Computed values

The (001) facet of TiWO4 (space group P2_1, #4) (10.1 Å thick) was studied in r2SCAN, where its surface energy equals 1.6 J/m2.

Within AM05, the (11-20) surface of BaSr2Mg2In2 (space group R-3m) (7.8 Å film) (remark: doubtful: it includes the strain energy of another functional's geometry) is found to have a surface energy of 0.7 J/m2.

A neutral interstitial C atom (C_i) in Cu8Pt2Rh (space group C2/m, #12) (33-atom supercell) was studied in r2SCAN, where its density of states within about 0.4 eV of the Fermi level equals 0.444 states/eV per atom.

The (110) surface of BaTiV2O8 (space group C2/m) (4.7 Å film) was studied in HSE06, where its computed band gap equals 4.1 eV.

Within r2SCAN+SOC, the (11-20) facet of AlPdSr2 (space group R3m, #160) (17.4 Å thick) is found to have a density of states within about 0.2 eV of the Fermi level of 0.761 states/eV per atom.

Within r2SCAN+D3(BJ), P substituting for Se (site 3 of 4) in Hf3TiSe4Te4 (space group P3m1) (1 in 12) is found to have a density of states within about 0.4 eV of the Fermi level of 0.260 states/eV per atom.

Within HISS+SOC, the (001) facet of Cu2Ba3Si4 (space group C2/m, #12) (8.7 Å thick) (remark: doubtful: it includes the strain energy of another functional's geometry) is found to have a surface energy of 1.0 J/m2.

Substitutional Y on the Ba site (YBa) in Pt2IrBa6 (space group R-3, #148) (1 in every 24 substituted) was studied in vdW-DF-C09, where its density of states within about 0.4 eV of the Fermi level equals 0.615 states/eV per atom.

Within r2SCAN+SOC, the (100) facet of Al2MgGeN4 (space group I-42m, #121) (6.8 Å thick) (remark: doubtful: it includes the strain energy of another functional's geometry) is found to have a surface energy of 3.8 J/m2.

TiZrGe2O8 (space group P2, #3) was studied in r2SCAN, where its computed widest gap near the Fermi level equals 3.099 eV and its computed gap between filled and empty levels equals 3.099 eV.

Within HSEsol+SOC, the (110) surface of AuInSn (space group F-43m) (7.0 Å film) is found to have a density of states within about 0.2 eV of the Fermi level of 0.511 states/eV per atom.

Within HSE06, La2Cu3ZnAl4 (space group P-4m2) is found to have a density of states within about 0.4 eV of the Fermi level of 0.460 states/eV per atom.

The (100) facet of VNa2KSe4 (space group I-42m, #121) (3.7 Å thick) was studied in HSE06, where its mean distance to the nearest neighbour equals 2.552 Å, its distance between the film's outermost nuclei equals 2.615 Å and its shortest distance between two atoms equals 2.280 Å.

A sheet of Nb3S4 (space group P-3m1) (1 layer) was studied in HSE06+D3(BJ), where its density of states within about 0.2 eV of the Fermi level equals 0.232 states/eV per atom.

Within HSE06, the (110) surface of Ba2Zn (space group I4/mmm) (14.3 Å film) (remark: doubtful: it includes the strain energy of another functional's geometry) is found to have a surface energy of 0.4 J/m2.

A sheet of TlHCl2 (space group P21/m) (3 layers) was studied in rVV10, where its electron affinity equals 3.7 eV.

Within PET-OMat-S (machine-learned potential), ZnNiCoTi (space group I-4m2, #119) is found to have a shear modulus (Hill average) of 56.49 GPa, a Young's modulus (Hill average) of 152.3 GPa, an elastic constant C11 of 220.5 GPa, an elastic constant C12 of 118.8 GPa, an elastic constant C13 of 159.8 GPa and an elastic constant C33 of 189.3 GPa.

A neutral N vacancy (VN) in CdCsN3O6 (space group R3, #146) (33-atom supercell) was studied in PBEsol (remark: doubtful), where its computed widest gap near the Fermi level equals 0.794 eV.

Ca3Y3AsP2S3 (space group Cm) was studied in TASK, where its hole mass (harmonic mean over directions) equals 0.517 m_e.

A neutral Ir vacancy (10-fold site) in SrIr6SiAs3 (space group P-6m2) (33-atom cell, from the pure elements) was studied in PET-OMat-S (machine-learned potential), where its formation energy equals 0.5 eV.

The (110) surface of In2SbSe (space group P4/mmm) (5.9 Å film) was studied in r2SCAN+D4+SOC, where its density of states within about 0.2 eV of the Fermi level equals 0.296 states/eV per atom.

CuNi8Co4 (space group C2/m, #12) was studied in PET-OMat-S (machine-learned potential), where its shear modulus (Hill average) equals 91.33 GPa, its Young's modulus (Hill average) equals 235.9 GPa, its Poisson's ratio (Hill average) equals 0.291, its longitudinal speed of sound in a polycrystal equals 5.854 km/s, its transverse speed of sound in a polycrystal equals 3.176 km/s and its elastic Debye temperature equals 476.6 K.

A neutral interstitial H atom (H_i) in AgPd12Mg3 (space group P4/mmm, #123) (32-atom supercell) was studied in OFR2, where its density of states within about 0.4 eV of the Fermi level equals 0.838 states/eV per atom.

Within PBEsol, a neutral Cr vacancy (VCr) in Pd9Cr2Sb (space group P4/mmm, #123) (24-atom supercell) is found to have a density of states within about 0.4 eV of the Fermi level of 1.019 states/eV per atom, a spin polarisation near the Fermi level of 36.63 %, a net spin moment of the cell of 7.65 μB and a largest spin moment on one atom of 2.853 μB.

Substitutional Ni on the Co site (NiCo) (14-fold site) in Co4ZrHf5 (space group P4/mmm, #123) (1 in every 16 substituted) was studied in PBEsol (remark: doubtful), where its net spin moment of the cell equals 6.074 μB.

Al2Co3Mn (space group P4/mmm, #123) was studied in PBEsol, where its net magnetic moment equals 0.7 μB/atom.

Substitutional Sb on the Se site (SbSe) (site 4 of 5) in Pt5SSe5Te4 (space group P3m1, #156) (1 in every 15 substituted) was studied in optB88-vdW, where its density of states within about 0.4 eV of the Fermi level equals 0.346 states/eV per atom.

Within HISS, LaGdCd6 (space group P-6m2) is found to have a net magnetic moment of 0.9 μB/atom.

VMg2I6 (space group P-31m, #162) was studied in HSE06+D3, where its computed band gap equals 3.9 eV.

Within r2SCAN, Cd4HgS2TeSe2 (space group Cm) is found to have a mean distance from Se to its 4 nearest neighbours of 2.667 Å and a mean distance from Te to its 4 nearest neighbours of 2.807 Å.

A neutral O vacancy (next to 2 Mg and 2 Zn) in MgCdZn2O4 (space group Pmm2) (32-atom cell) was studied in vdW-DF-cx, where its computed widest gap near the Fermi level equals 1.427 eV and its computed gap between filled and empty levels equals 1.427 eV.

Cd substituting for Ag in AgSn5 (space group Fmmm) (1 in 4) was studied in PET-OMAD-S (machine-learned potential), where its substitution energy equals 0.2 eV.